compound, case, method, remark, thermochemical threshold energy at 0 K [eV]
gas-phase dissociative ionization e⁻ + Mo(CO)5(NMe3) → Mo(CO)5 + NMe3⁺ + 2 e⁻, -, ωB97M-V//ωB97X-D3(BJ), not checked against measurements, 9.02
the gas-phase dissociative ionization e⁻ + VCp(OH) → V(OH)⁺ + Cp + 2 e⁻, -, CCSD(T)//ωB97X-D3(BJ), not checked against measurements, 11.69
the gas-phase ion-pair formation e⁻ + TaCl4(NiPr2) → TaCl3(NiPr2)⁺ + Cl⁻ + e⁻, -, ωB97M-V//ωB97X-D3(BJ), not checked against measurements, 6.28
gas-phase dissociative electron attachment e⁻ + La(NMe2)2(OH) → La(NMe2)2 + OH⁻, -, PBE0-D3(BJ)//ωB97X-D3(BJ), not checked against measurements, 3.41
gas-phase ion-pair formation e⁻ + Si(OMe)3(dmp) → Si(OMe)3⁻ + dmp⁺ (rearranged) + e⁻, dmp: 3-dimethylaminopropyl, PBE0-D3(BJ)//ωB97X-D3(BJ), not checked against measurements, 7.58
gas-phase ion-pair formation e⁻ + BCl(NMe2) → BCl⁻ + NMe2⁺ (rearranged) + e⁻, -, PBE0-D3(BJ)//ωB97X-D3(BJ), not checked against measurements, 9.66
gas-phase dissociative electron attachment e⁻ + SeCl(OSiMe3) → SeCl + OSiMe3⁻, -, B2GP-PLYP-D3(BJ)//ωB97X-D3(BJ), not checked against measurements, -0.06
the gas-phase dissociative electron attachment e⁻ + Ni(OH)(dmap) → Ni(OH)⁻ + dmap, dmap: 1-dimethylamino-2-propoxo, PBE0-D3(BJ)//ωB97X-D3(BJ), not checked against measurements; a ground state's spin is unsure, 3.24
gas-phase ion-pair formation e⁻ + Hf(SiH3)(NMe2)3 → Hf(NMe2)3⁺ + SiH3⁻ + e⁻, -, ωB97M-V//ωB97X-D3(BJ), not checked against measurements, 6.99
the gas-phase ion-pair formation e⁻ + Ru(vtms)(CO)4 → Ru(vtms)(CO)3⁻ (rearranged) + CO⁺ + e⁻, vtms: vinyltrimethylsilane, PBE0-D3(BJ)//ωB97X-D3(BJ), not checked against measurements, 13.54
gas-phase dissociative ionization e⁻ + Zn(NMe2) → Zn + NMe2⁺ (rearranged) + 2 e⁻, -, PBE0-D3(BJ)//ωB97X-D3(BJ), not checked against measurements, 6.25
the gas-phase dissociative ionization e⁻ + SiMe2(OtBu) → SiMe(OtBu) + CH3⁺ + 2 e⁻, -, CCSD(T)//ωB97X-D3(BJ), not checked against measurements, 11.98
gas-phase dissociative ionization e⁻ + ScEt2(OH) → ScEt(OH) + C2H5⁺ + 2 e⁻, -, CCSD(T)//ωB97X-D3(BJ), not checked against measurements, 11.02
gas-phase dissociative ionization e⁻ + Ti(NMe2)(OH)3 → Ti(OH)3⁺ + NMe2 + 2 e⁻, -, CCSD(T)//ωB97X-D3(BJ), not checked against measurements, 10.59
gas-phase dissociative ionization e⁻ + Ni(CO)2(NCMe) → Ni(CO)(NCMe)⁺ + CO + 2 e⁻, NCMe: acetonitrile, CCSD(T)//ωB97X-D3(BJ), not checked against measurements; some of this molecule's thresholds have a large triples correction, 7.89
gas-phase dissociative ionization e⁻ + RuH(hfac)(CO)2 → RuH(CO)2 + hfac⁺ (rearranged) + 2 e⁻, hfac: hexafluoroacetylacetonato, PBE0-D3(BJ)//ωB97X-D3(BJ), not checked against measurements, 14.77
dissociative electron capture by gaseous SnF4(C2H4) to form the SnF4⁻ anion and neutral C2H4, -, CCSD(T)//ωB97X-D3(BJ), not checked against measurements, -2.03
gas-phase dissociative electron attachment e⁻ + Y(OMe)3 → Y(OMe)2⁻ + OCH3, -, CCSD(T)//ωB97X-D3(BJ), not checked against measurements, 3.86
the gas-phase dissociative ionization e⁻ + SbCl2(OiPr) → SbCl2⁺ + OiPr + 2 e⁻, -, r2SCAN-D4//ωB97X-D3(BJ), not checked against measurements, 11.36
the gas-phase dissociative ionization e⁻ + Cu(nacnac)(OH2) → Cu(nacnac)⁺ + H2O + 2 e⁻, "nacnac: N,N'-dimethyl-2,4-pentanediiminato", B2GP-PLYP-D3(BJ)//ωB97X-D3(BJ), not checked against measurements; spin-contaminated, 7.13
gas-phase dissociative electron attachment e⁻ + YCl2(OSiMe3) → YCl2 + OSiMe3⁻, -, PBE0-D3(BJ)//ωB97X-D3(BJ), not checked against measurements, 2.90
the gas-phase dissociative ionization e⁻ + RhCp(NH3) → Rh(NH3)⁺ + Cp + 2 e⁻, -, CCSD(T)//ωB97X-D3(BJ), not checked against measurements; a large triples correction, 9.69
the gas-phase dissociative ionization e⁻ + W(CO)4(NCMe) → W(CO)3(NCMe) + CO⁺ + 2 e⁻, NCMe: acetonitrile, B2GP-PLYP-D3(BJ)//ωB97X-D3(BJ), not checked against measurements, 15.89
gas-phase dissociative electron attachment e⁻ + Sb(NHMe)3 → Sb(NHMe)2 + NHMe⁻, -, CCSD(T)//ωB97X-D3(BJ), not checked against measurements, 2.24
gas-phase dissociative ionization e⁻ + Sn(tBu)(NMe2)2 → Sn(tBu)(NMe2) + NMe2⁺ (rearranged) + 2 e⁻, -, ωB97M-V//ωB97X-D3(BJ), not checked against measurements, 6.95
gas-phase dissociative electron attachment e⁻ + Si(tBu)F3 → Si(tBu)F2 + F⁻, -, CCSD(T)//ωB97X-D3(BJ), not checked against measurements, 3.72
gas-phase dissociative ionization e⁻ + Co(CO)2(NO)(PMe3) → Co(CO)2(PMe3)⁺ + NO + 2 e⁻, -, PBE0-D3(BJ)//ωB97X-D3(BJ), not checked against measurements, 8.02
dissociative attachment process e + SnCl4(PH3) → Cl⁻ + SnCl3(PH3) in the gas phase, -, CCSD(T)//ωB97X-D3(BJ), not checked against measurements, -0.03
gas-phase ion-pair formation e⁻ + Fe(chd)(CO)3 → Fe(CO)3⁻ + chd⁺ + e⁻, "chd: 1,3-cyclohexadiene", ωB97M-V//ωB97X-D3(BJ), not checked against measurements; the double hybrid and the other functionals disagree; a ground state's spin is unsure, 8.93
the gas-phase dissociative ionization e⁻ + YCl3(thf) → YCl2(thf)⁺ + Cl + 2 e⁻, thf: tetrahydrofuran, ωB97M-V//ωB97X-D3(BJ), not checked against measurements, 10.93
the gas-phase dissociative ionization e⁻ + Si(GeH3)(NMe2)3 → Si(GeH3)(NMe2)2⁺ + NMe2 + 2 e⁻, -, ωB97M-V//ωB97X-D3(BJ), not checked against measurements, 9.27
gas-phase dissociative electron attachment e⁻ + Ge(MeCp)2 → Ge(MeCp) + MeCp⁻, -, B2GP-PLYP-D3(BJ)//ωB97X-D3(BJ), not checked against measurements, 1.19